First-principles data

CuTiS2 in R3m by r2SCAN meta-GGA (remark: the magnetic order is undecided) → net moment 0.06 μB/atom
Ba₄Hf₂Nb₄O₁₃ in I4/mmm, tetragonal by r2SCAN meta-GGA → net moment 0.00 μB/atom
NaGdAu₁₄Se₁₆ in C2/m, monoclinic by r2SCAN+rVV10 (remark: the magnetic order is undecided) → net moment 0.22 μB/atom
RuPdAlSi in P4/mmm, tetragonal by r2SCAN meta-GGA → net moment 0.00 μB/atom
In₄B₉N₁₃ in P6̄m2, hexagonal by r2SCAN meta-GGA → net moment 0.00 μB/atom
TiGeO₄ in P2/c, monoclinic by r2SCANh → net moment 0.00 μB/atom
Rh₅Ge₃ in P3̄m1, trigonal by r2SCAN meta-GGA → net moment 0.00 μB/atom
Li₄Ca₃AlPN₆ in P2/m, monoclinic by r2SCAN meta-GGA → net moment 0.00 μB/atom
LaBi₂₂MoAs₈Se₂₄ in P1, triclinic by r2SCAN+rVV10 (remark: the magnetic order is undecided) → net moment 0.05 μB/atom
Mg5Zn5Te6Se4 in P-4m2 by HSE06 hybrid DFT → net moment 0.00 μB/atom
Cs₆YSb₃ in P2₁/m, monoclinic by r2SCAN+rVV10 → net moment 0.00 μB/atom
MnN in P4/mmm by r2SCAN meta-GGA → net moment 0.17 μB/atom